Computed values

Mg3Sb2 (P-3m1), -0.8% uniaxial strain along [0001] by DFT (PBEsol) (remark: doubtful: the gap is so narrow that the bands may be crossed or inverted) -> computed band gap 0.03 eV [experiment: unstrained Mg3Sb2 (hexagonal, P-3m1): band gap 0.82 eV]
orthorhombic TiW6 (Fmmm), (001) biaxial strain, ε_∥ = +2.4%, ε_⊥ = 0 by DFT (PBEsol) -> computed band gap 0.00 eV
trigonal HfN6Ti2Zr3 (P-3m1), uniaxial ε_[11-20] = +3%, ε_⊥ = 0 by DFT (PBEsol) -> computed band gap 0.00 eV
orthorhombic F4MoN2Si (Amm2) by HSE06@PBE -> computed band gap 3.79 eV
tetragonal AlGa2O6Sc (P4/mmm), under an applied pressure of 6 GPa by DFT (PBE) -> computed band gap 0.00 eV
rocksalt sodium iodide by GW (G0W0@PBE) -> computed band gap 5.79 eV [experiment: band gap 5.9 eV (300 K, Tl-activated scintillator)]
hexagonal AgGeSc (P-62m) by DFT (PBEsol) -> computed band gap 0.00 eV
monoclinic AlO6RuSb2 (C2/m), under an applied pressure of 6 GPa by DFT (PBEsol) -> computed band gap 0.00 eV
monoclinic As2Ga3P (Cc) by GW (G0W0@PBE) -> computed band gap 1.71 eV
monoclinic ordered NiGe0.5Si0.5 (P21/m), under an applied pressure of 5 GPa by DFT-LDA -> computed band gap 0.00 eV
PbCdS2 (P3m1) by GLLB-SC -> computed band gap 2.56 eV
In2Al3As5 (R3m) by DFT (PBE) -> computed band gap 0.34 eV